{"compound": "AgGa3AsPSe2", "space_group": "No. 3", "system": "ordered P2 structure", "method": "hybrid DFT (HSE06)", "calculated Eg [eV]": 1.26}